Simulation summary

[DFT-r2SCAN] sinoite (disilicon dinitride oxide), Mo on the Si site (Mo_Si) (remark: the spin is unsure): Mo site-projected magnetic moment inside the PAW augmentation sphere, defect charge -4 = 1.56 Bohr magnetons